Simulation summary

At the r2SCAN+U level, F2 Li2 O4 P1 V1 in P21/c, No. 14 shows a modulus of elasticity in shear of 42 GPa and a Young's modulus of elasticity of 101 GPa. At the DFT (r2SCAN) level, Cu3 Mo1 O3 in P-1, No. 2 shows an E_f of -1.1 eV per atom. At the optB86b-vdW level, Ag3 Ru1 S8 in R-3, No. 148 shows a theoretical energy gap of 0.0 eV. At the DFT (r2SCAN) level, Re3Fe4Pd in P-6m2 shows a modulus of elasticity in shear of 92 GPa and a Young's modulus of elasticity of 242 GPa. According to r2SCAN+rVV10, Al2 Nb1 Te6 V1 in P-1, No. 2 (remark: the magnetic order is undecided) has a net spin moment of 0.0 μ_B/atom. According to r2SCAN+U+rVV10, Cl1 Co2 F3 in R-3m, No. 166 has a net spin moment of 0.0 μ_B/atom. According to r2SCAN+rVV10, Cu3In2Sb4 in P4/mmm has a mean atomic volume of 22 Å3/atom. At the r2SCAN+rVV10 level, GaSiSb in Pm shows a mean atomic volume of 26 Å3/atom.